Q: What does r²SCAN give for LaNiGe in #194 (element: Ni)?
A: The mean screening shift of the Ni 2p3/2 core level is -0.21 eV.